Within MS2, rhombohedral NaMo6Se8 (space group R-3, rhombohedral) (+2.4% equibiaxial strain in (0001)) is found to have an average DOS within approximately ±0.4 eV of the Fermi level of 0.541 states/eV per atom.